[DD-r²SCAN] bixbyite O3Y2, vanadium replacing Y, 6-coordinate Y site, mean Y–O bond length 2.28 Å, spin-only moments 0 μB (charge +2) and 1 μB (charge +1) (remark: such values missed their lab check): vertical emission energy if radiative (electron capture at charge +2) = 2.96 eV, vertical photoionization energy (electron release from charge +1) = 5.83 eV
[r2SCAN] wurtzite AlN (P6_3mc, No. 186), Y_Al–B_Al complex, charge -1, Cs symmetry, local vibrational mode: the 2nd highest of 3, mostly of atoms other than the defect's B, in a phonon gap: share of the mode's kinetic energy (on an N 1.60 Å from the defect's B, the higher in share of 2 such) = 0.28, share of the mode's kinetic energy (on an N 1.52 Å from the defect's B) = 0.13, share of the mode's kinetic energy (on an Al 2.40 Å from the defect's B) = 0.10, share of the mode's kinetic energy (on an N 1.60 Å from the defect's B, the lower in share of 2 such) = 0.08, share of the mode's kinetic energy (on the defect's B) = 0.07
[r2SCAN] monoclinic Ga2O3, Se_O, 4-coordinate O site, mean O–Ga bond length 2.01 Å, spin-only moments 1 μB (charge +5) and 0 μB (charge +4) (remark: it has rearranged away from the named sites; one charge is never the lowest (negative U); an unsure charge correction; one charge would lose its carrier to a band; such values missed their lab check): effective phonon energy (charge +5, along the +5/+4 configuration coordinate) = 28 meV, relaxation energy (charge +4, from the geometry of charge +5) = 1.33 eV, Huang Rhys factor (charge +4, from the geometry of charge +5) = 37, effective phonon energy (charge +4, along the +5/+4 configuration coordinate) = 31 meV, emission width at 0 K (electron capture at charge +5) = 0.57 eV
[HSE06] alpha-quartz O2Si (P3_221, No. 154), Na_i–Ga_Si complex, charge +1, spin 1/2, about C1 symmetry, nucleus: Na with 6 O at 2.18 to 2.58 Å, part of the defect, 3.47 Å from the atom with the most spin (remark: HSE06, which gave the structure, may spread the hole too far; the isotropic part lacks core polarization): principal ²³Na hyperfine value (smallest in size) = -0.36 MHz, principal ²³Na hyperfine value (middle in size) = -0.47 MHz, principal ²³Na hyperfine value (largest in size) = 0.77 MHz
[rev-vdW-DF2] cyclo[CH2CH2CH2CHCH]* -> cyclo[CH2CH2CHCHCH]* + H* on Al-terminated NiAl(100) (remark: not checked against measurements): reaction energy (each species adsorbed separately) = -0.34 eV
[r²SCAN+rVV10] pristine Ru(0001) slab, band of the bend of SiH bonded to three Ru (mixed with the antisymmetric stretch of H bonded to Ru and Si; symmetric stretch of H bonded to Ru and Si; the highest in wavenumber of 3 such; one mode per cell) at the reacting site before the step Cl* + SiH3* → SiH3Cl (earlier: SiH3Cl dissociates at its bond to Cl), simulation cell of 1.0 nm² (remark: such values missed their lab check in r2SCAN+rVV10): harmonic wavenumber = 728 cm-1, harmonic wavenumber with D in place of H = 526 cm-1
[PBEsol] Ge at the Mo(110)/TaN(0001) coincidence interface with Ta-terminated WC-type TaN, 1 solute per 1.05 nm², 15:14 surface unit cell match, twist angle 0.4°, TaN strain 1.4% and -0.7% (remark: the same calculation in r2SCAN missed its lab check; an idealized interface, with no sites tried inside the TaN): Rice-Wang change in the work of separation per solute atom (negative if embrittling) (solute on the Mo fracture surface) = -1.16 eV
[r²SCAN+rVV10] Li/Ta co-substituted AlN in the layered hexagonal phase, kept flat, with cation-site fractions of 4.17% and 4.17%, respectively, zero external stress, random alloy modelled by one Al44Li2Ta2N48 SQS (remark: not checked against measurements): energy relative to the wurtzite phase = 153.6 meV per formula unit